DFT results

When single tungsten adatom on suspended monolayer MoSe2 (1H polytype) without defects is calculated with HSE06+rVV10 on r²SCAN+rVV10 geometries (remark: not checked against measurements; the top is a crossing of two electronic states; a trap on the path costs more to leave; assumes that the spin changes freely), the barrier to pass through the sheet from where it lands is 0.21 eV.
When one titanium atom on free-standing graphene with a double vacancy whose 4 edge atoms are replaced by nitrogen is calculated with rev-vdW-DF2 on r²SCAN+rVV10 geometries (remark: not checked against measurements; leaving the opening costs more), the barrier to pass through the sheet from where it lands is 0.45 eV.
When single Bi atom on freestanding pristine monolayer GaSe is calculated with HSE06+rVV10 on r²SCAN+rVV10 geometries (remark: not checked against measurements; assumes that the spin changes freely), the barrier to pass through the sheet from where it lands is 2.22 eV.
When one ruthenium atom on a suspended hexagonal BN single layer containing a double vacancy is calculated with rev-vdW-DF2 on r²SCAN+rVV10 geometries (remark: not checked against measurements; the saddle is unconfirmed; assumes that the spin changes freely; leaving the opening costs more), the barrier to pass through the sheet from where it lands is 1.21 eV.
When one F atom on free-standing monolayer 1H-MoS2 with O in place of one S of the upper face is calculated with r²SCAN+rVV10 (remark: r2SCAN+rVV10 missed the one such barrier measured; the atom probably desorbs more easily than it passes), the barrier to pass through the sheet from where it lands (from above) is 3.12 eV and the barrier to pass through the sheet from where it lands (from below) is 3.11 eV.
When one Sr atom on free-standing pristine monolayer 1T-TiS2 is calculated with rev-vdW-DF2 on r²SCAN+rVV10 geometries (remark: not checked against measurements), the barrier to pass through the sheet from where it lands is 4.97 eV.
When one Ca atom on free-standing monolayer 1H-MoS2 with a 21.8° tilt boundary of pentagons and heptagons, with S-S bonds is calculated with HSE06+rVV10 on r²SCAN+rVV10 geometries (remark: not checked against measurements), the barrier to pass through the sheet from where it lands is 2.70 eV.
When lone zinc atom on a free-standing one-layer GaS membrane with one missing S atom in the top face is calculated with RPBE on r²SCAN+rVV10 geometries (remark: not checked against measurements; a trap on the path costs more to leave), the barrier to pass through the sheet from where it lands (from above) is 1.61 eV and the barrier to pass through the sheet from where it lands (from below) is 1.59 eV.
We ran r²SCAN+rVV10 on one Cr atom on free-standing pristine monolayer h-BN, at 6% biaxial tension (remark: not checked against measurements; assumes that the spin changes freely) and found that its barrier to pass through the sheet from where it lands is 4.04 eV.
When single K atom on suspended single-layer 1T-HfSe2 with one V_Se in the top face is calculated with rev-vdW-DF2 on r²SCAN+rVV10 geometries (remark: not checked against measurements; may not be converged), the barrier to pass through the sheet from where it lands (from above) is 4.48 eV and the barrier to pass through the sheet from where it lands (from below) is 4.55 eV.
When an isolated Al atom on suspended defect-free single-layer 2H-MoS2, strained 2% biaxially in tension is calculated with rev-vdW-DF2 on r²SCAN+rVV10 geometries (remark: not checked against measurements), the barrier to pass through the sheet from where it lands is 3.09 eV.
We ran r²SCAN+rVV10 on Bi single atom on defective free-standing 1H-MoTe2 monolayer with one missing Mo atom (remark: not checked against measurements; a trap on the path costs more to leave; leaving the opening costs more) and found that its barrier to pass through the sheet from where it lands is 1.24 eV.
When one Zn atom on free-standing monolayer 1T-ZrS2 with two S vacancies, one in each face and as close as they can be is calculated with rev-vdW-DF2 on r²SCAN+rVV10 geometries (remark: not checked against measurements; the empty opening is metastable), the barrier to pass through the sheet from where it lands is 0.77 eV.
We ran RPBE on r²SCAN+rVV10 geometries on Ru single atom on defective free-standing 1H-MoS2 monolayer with one missing Mo atom (remark: not checked against measurements; a trap on the path costs more to leave; leaving the opening costs more) and found that its barrier to pass through the sheet from where it lands is 0.22 eV.
We ran rev-vdW-DF2 on r²SCAN+rVV10 geometries on an isolated Co atom on suspended defect-free single-layer 2H-WSe2, strained 4% biaxially in tension (remark: not checked against measurements; a trap on the path costs more to leave) and found that its barrier to pass through the sheet from where it lands is 0.32 eV.
When W adatom on free-standing 1L 1H-WSe2 with one top-face Se atom exchanged for O is calculated with RPBE on r²SCAN+rVV10 geometries (remark: not checked against measurements; the top is a crossing of two electronic states; a trap on the path costs more to leave; from below, a trap on the path costs more to leave; assumes that the spin changes freely), the barrier to pass through the sheet from where it lands (from above) is 1.23 eV and the barrier to pass through the sheet from where it lands (from below) is 0.10 eV.
We ran r²SCAN+rVV10 on one Pb atom on free-standing graphene with a six-atom hole (one ring) whose 6 rim atoms are replaced by O (remark: not checked against measurements; the atom falls into the opening, which then holds it; a hop in from further out wasn't calculated; leaving the opening costs more) and found that its barrier to pass through the sheet from where it lands is 0.00 eV.
We ran HSE06+rVV10 on r²SCAN+rVV10 geometries on one Zr atom on free-standing graphene with a divacancy whose 4 rim atoms are replaced by N and O in turn (remark: not checked against measurements; a trap on the path costs more to leave; assumes that the spin changes freely; leaving the opening costs more) and found that its barrier to pass through the sheet from where it lands is 2.71 eV.
We ran HSE06+rVV10 on r²SCAN+rVV10 geometries on lone Au atom on a substrate-free h-BN monolayer having a single vacancy at an B site (remark: not checked against measurements; assumes that the spin changes freely; leaving the opening costs more) and found that its barrier to pass through the sheet from where it lands is 0.83 eV.
When Pd adatom on free-standing 1L 1H-MoTe2 with one top-face Te atom exchanged for O is calculated with HSE06+rVV10 on r²SCAN+rVV10 geometries (remark: not checked against measurements), the barrier to pass through the sheet from where it lands (from above) is 1.42 eV and the barrier to pass through the sheet from where it lands (from below) is 1.63 eV.
When single Sn atom on freestanding 1H-MoSe2 monolayer with one Se vacancy in the top Se layer is calculated with HSE06+rVV10 on r²SCAN+rVV10 geometries (remark: not checked against measurements; assumes that the spin changes freely), the barrier to pass through the sheet from where it lands (from above) is 6.09 eV and the barrier to pass through the sheet from where it lands (from below) is 3.91 eV.
We ran RPBE on r²SCAN+rVV10 geometries on one Cs atom on free-standing monolayer graphene with a V2 defect singly H-terminated at all 4 rim sites (remark: not checked against measurements) and found that its barrier to pass through the sheet from where it lands is 7.53 eV.
When one Cu atom on a free-standing octahedral (1T) PtSe2 monolayer missing one Se atom from the upper face and a nearest Se atom from the lower face is calculated with rev-vdW-DF2 on r²SCAN+rVV10 geometries (remark: not checked against measurements; may not be converged; leaving the opening costs more), the barrier to pass through the sheet from where it lands is 0.99 eV.
We ran RPBE on r²SCAN+rVV10 geometries on one Ir atom on defect-free freestanding single-layer 1T-PtSe2 (remark: not checked against measurements; may not be converged; a trap on the path costs more to leave) and found that its barrier to pass through the sheet from where it lands is 0.92 eV.